LiBiPd2O4 in P4/nmm, electrons / HSE06 + SOC / peak relaxation-time-normalized power factor at 300 K 5.8 ×10¹⁰ W/(m K² s) / peak relaxation-time-normalized power factor at 600 K 16 ×10¹⁰ W/(m K² s) / peak relaxation-time-normalized power factor at 900 K 31 ×10¹⁰ W/(m K² s)
BiZnF5 in C2/c, monoclinic, hole-type charge carriers / r2SCAN + SOC / peak relaxation-time-normalized power factor at 300 K 26 ×10¹⁰ W/(m K² s) / peak relaxation-time-normalized power factor at 600 K 50 ×10¹⁰ W/(m K² s) / peak relaxation-time-normalized power factor at 900 K 62 ×10¹⁰ W/(m K² s)